YGe2TaO8 [I-4m2, tetragonal]
functional: DD-r²SCANH+SOC
calculated bandgap: 6.32 eV